Calculated properties

DFT-r2SCAN run on Ba4SSe3 [Cmmm], (100) plane strained biaxially by +1.2% finished: distance from Ba to its farthest first-shell neighbor = 3.372 Å, out-of-plane strain ε⊥ for the (100) orientation = -0.845 %
DFT-r2SCAN run on BaO3 [Aea2], P = 7.5 GPa finished: distance from Ba to its farthest first-shell neighbor = 2.770 Å, dilatation ΔV/V = -10.63 %
DFT-HSE06 run on BaMgB2O5 [C2], +1% biaxial strain in the (100) plane finished: distance from Ba to its farthest first-shell neighbor = 3.118 Å, out-of-plane strain ε⊥ for the (100) orientation = -0.718 %
DFT-r2SCAN run on barium trisulfide (BaS3) [Aea2], uniaxially strained by -2.4% along [010] finished: distance from Ba to its farthest first-shell neighbor = 3.653 Å, mean lateral strain ε_lat = 1.271 %